Simulation summary

formula	space group	theory	resistivity times mean free path along worst axis [×10⁻¹⁶ Ω m²]	spin polarisation of current [%]
hexagonal Ni-Pt compound Ni<sub>5</sub>Pt	#189	DFT-r2SCAN	7.34	43